Simulation summary

## trigonal Ge₁₁C in No. 156
GFN1-xTB (tight binding) results
density of states within about 0.4 eV of the Fermi energy: 0.154 states/eV per atom

## trigonal TaMoS₂Se₂ in No. 156
vdW-DF-C09 results
remark: doubtful
density of states within about 0.4 eV of the Fermi energy: 0.356 states/eV per atom

## rhombohedral Sb, neutral O in an interstitial position, 32-atom cell
DFT-PBEsol results
density of states within about 0.4 eV of the Fermi energy: 0.252 states/eV per atom

## orthorhombic SnGe₂WO₈ in No. 35, Ga at the Ge position (site 2 of 2), 1 in 4
DFT-PBE results
density of states within about 0.4 eV of the Fermi energy: 0.204 states/eV per atom

## hexagonal Mo₃CrN₄ in No. 187, neutral H in an interstitial position, 32-atom cell
DFT-PBE results
density of states within about 0.4 eV of the Fermi energy: 0.557 states/eV per atom

## Nb2CN in Pmmn
DFT-PBEsol results
density of states within about 0.4 eV of the Fermi energy: 0.409 states/eV per atom

## orthorhombic CoTe₂ in No. 58, Ni at the Co position, 1 in 8
DFT (r2SCAN) results
density of states within about 0.4 eV of the Fermi energy: 0.738 states/eV per atom

## cubic perovskite ScRh₃B
DFT-PBE results
density of states within about 0.4 eV of the Fermi energy: 0.545 states/eV per atom

## trigonal NbWSe₃Te in No. 156
r²SCAN+D3(BJ) results
remark: doubtful: the average over energy may be far from the value at the Fermi level itself, and can even change the other way
density of states within about 0.4 eV of the Fermi energy: 0.423 states/eV per atom

## NbW2S3Se3, sheet
r²SCAN+SOC results
density of states within about 0.4 eV of the Fermi energy: 0.326 states/eV per atom

## TaS₂, neutral Ta-site vacancy in a sheet, 36-atom cell
DFT (r2SCAN) results
density of states within about 0.4 eV of the Fermi energy: 0.366 states/eV per atom

## C15 TiCo₂ in No. 227, neutral Co-on-Ti antisite, 24-atom cell
DFT (r2SCAN) results
density of states within about 0.4 eV of the Fermi energy: 1.081 states/eV per atom
spin polarisation of the electronic states near the Fermi level: -37.30 %
total spin moment ms of the cell: 19.47 Bohr magnetons
highest spin moment of any atom: 1.790 Bohr magnetons

## SrCu2As2 in I4/mmm, neutral N interstitial, 25-atom cell
DFT-PBEsol results
density of states within about 0.4 eV of the Fermi energy: 0.346 states/eV per atom

## trigonal Al₃N₂P in No. 156, neutral H in an interstitial position, 24-atom cell
revPBE results
remark: doubtful
density of states within about 0.4 eV of the Fermi energy: 0.069 states/eV per atom

## cubic ReO3 in Pm-3m, W substituting for Re, 1 in 8
r²SCAN+SOC results
remark: doubtful: the k-mesh, or the interpolation on it, may be too coarse
density of states within about 0.4 eV of the Fermi energy: 0.217 states/eV per atom

## beta-Co, substitutional Ni atom, 1 in 27
DFT-PBE results
density of states within about 0.4 eV of the Fermi energy: 1.112 states/eV per atom
spin polarisation of the electronic states near the Fermi level: -65.84 %
total spin moment ms of the cell: 43.13 Bohr magnetons
highest spin moment of any atom: 1.648 Bohr magnetons

## hexagonal LiBiBa₆N₂ in No. 187
AM05 results
remark: doubtful
density of states within about 0.4 eV of the Fermi energy: 0.557 states/eV per atom

## trigonal In₂GaSb₃ in No. 156, neutral Sb-site vacancy (next to 3 Ga and 1 In), 24-atom cell
DFT-PBEsol results
remark: doubtful
density of states within about 0.4 eV of the Fermi energy: 0.183 states/eV per atom

## orthorhombic WGe₂SiO₈ in No. 71, neutral Si-on-Ge antisite, 24-atom cell
DFT-PBEsol results
density of states within about 0.4 eV of the Fermi energy: 0.232 states/eV per atom

## tetragonal BaFe₂PAs in No. 107
vdW-DF-cx results
density of states within about 0.4 eV of the Fermi energy: 0.716 states/eV per atom

## cubic NbRu₂Al in No. 225, neutral Nb-site vacancy, 32-atom cell
SCAN results
density of states within about 0.4 eV of the Fermi energy: 0.417 states/eV per atom

## trigonal HfZrCN in No. 156
DFT-PBE results
density of states within about 0.4 eV of the Fermi energy: 0.307 states/eV per atom

## cubic LuCu₅ in No. 216, Zn at the Cu position (16-fold site), 1 in 20
DFT (r2SCAN) results
density of states within about 0.4 eV of the Fermi energy: 0.458 states/eV per atom

## monoclinic Ti₃TaAl₈ in No. 8, neutral N in an interstitial position, 24-atom cell
DFT-PBEsol results
density of states within about 0.4 eV of the Fermi energy: 0.472 states/eV per atom

## tetragonal Ni₂TlS₂ in No. 139, neutral Tl-site vacancy, 25-atom cell
DFT (LDA) results
density of states within about 0.4 eV of the Fermi energy: 0.984 states/eV per atom

## rhombohedral ordered Li₃Cd₀.₅Zn₀.₅ in No. 166, Mn at the Li position (next to 1 Cd, 10 Li and 3 Zn), 1 in 24
DFT-PBEsol results
density of states within about 0.4 eV of the Fermi energy: 0.459 states/eV per atom
spin polarisation of the electronic states near the Fermi level: -11.75 %
total spin moment ms of the cell: 3.966 Bohr magnetons
highest spin moment of any atom: 3.699 Bohr magnetons

## RuCoAl4 in R-3m, neutral Co-on-Al antisite (10-fold site), 24-atom cell
DFT (r2SCAN) results
density of states within about 0.4 eV of the Fermi energy: 0.494 states/eV per atom
spin polarisation of the electronic states near the Fermi level: -9.39 %
total spin moment ms of the cell: 2.324 Bohr magnetons
highest spin moment of any atom: 1.769 Bohr magnetons

## trigonal NbSiC₂ in No. 156, neutral Nb-site vacancy (site 1 of 2), 32-atom cell
MS2 results
density of states within about 0.4 eV of the Fermi energy: 0.231 states/eV per atom

## trigonal NbMo₃C₂N₂ in No. 156, B at the C position (next to 6 Mo), 1 in 8
DFT-PBE results
density of states within about 0.4 eV of the Fermi energy: 0.318 states/eV per atom

## orthorhombic Fe₄O₃F₅ in No. 38, neutral O-site vacancy (site 3 of 3), 24-atom cell
DFT (LDA) results
density of states within about 0.4 eV of the Fermi energy: 0.613 states/eV per atom
total spin moment ms of the cell: 0.044 Bohr magnetons
highest spin moment of any atom: 3.574 Bohr magnetons

## trigonal Ga₃AlN₃As in No. 156
DFT-PBEsol results
density of states within about 0.4 eV of the Fermi energy: 0.139 states/eV per atom

## orthorhombic TiPdSi₂ in No. 26, neutral Ti-site vacancy, 32-atom cell
DFT-PBE results
density of states within about 0.4 eV of the Fermi energy: 0.467 states/eV per atom